trigonal barium lanthanum zinc germanide (BaLaZn2Ge2) (P-3m1, No. 164) was studied in PBEsol, where its bulk resistivity × MFP, basal plane equals 18.34 10⁻¹⁶ Ω m², its product of resistivity and electron mean free path along the c direction equals 58.01 10⁻¹⁶ Ω m², its VRH Poisson's ratio equals 0.222, its vL (polycrystal) equals 4.279 km s⁻¹, its shear sound speed (polycrystalline) equals 2.558 km s⁻¹ and its Debye temperature from elastic constants equals 290.5 K. tetragonal Ca-La-Mg compound CaLa2Mg (P4/mmm, No. 123) (lattice fixed to that of CaLa2Zn) was studied in PBEsol, where its bulk resistivity × MFP, basal plane equals 20.89 10⁻¹⁶ Ω m² and its product of resistivity and electron mean free path along the c direction equals 23.74 10⁻¹⁶ Ω m². hexagonal hafnium magnesium boride (HfMgB4) (P6/mmm, No. 191) (m/n superlattice, m = 1, n = 1) was studied in PBEsol, where its bulk resistivity × MFP, basal plane equals 21.51 10⁻¹⁶ Ω m², its product of resistivity and electron mean free path along the c direction equals 15.10 10⁻¹⁶ Ω m², its VRH Poisson's ratio equals 0.194, its vL (polycrystal) equals 7.381 km s⁻¹, its shear sound speed (polycrystalline) equals 4.549 km s⁻¹ and its Debye temperature from elastic constants equals 700.1 K. rhombohedral Sr-Mg-Zn compound SrMgZn2 (R3m, No. 160) was studied in PBEsol, where its bulk resistivity × MFP, basal plane equals 11.71 10⁻¹⁶ Ω m², its product of resistivity and electron mean free path along the c direction equals 22.82 10⁻¹⁶ Ω m², its VRH Poisson's ratio equals 0.261, its vL (polycrystal) equals 3.897 km s⁻¹, its shear sound speed (polycrystalline) equals 2.216 km s⁻¹ and its Debye temperature from elastic constants equals 251.9 K.